ScNbNi2P16 (space group P312) by r2SCAN meta-GGA -> net magnetization 0.00 Bohr magnetons per atom
MgS2 (space group Pnma) by r2SCAN meta-GGA -> formation energy -1.03 eV/atom
MoP (molybdenum monophosphide) (space group P-6m2) by r2SCAN meta-GGA -> formation energy -0.71 eV/atom
Cu7Al2Sn (space group Amm2) by r2SCAN meta-GGA -> ρph(300 K) along the most conductive axis 4.82 μΩ cm, ratio of the resistivity along the least conductive direction to that along the most conductive 1.45, electrical resistivity due to phonon scattering at 77 K, calculated with Ziman's formula and the r2SCAN functional 1.00 μΩ cm, r2SCAN phonon-limited TCR at 300 K 0.361 % per K, r2SCAN Drude scattering time τ at 300 K 14.5 fs, ħω_p (r²SCAN) 7.51 eV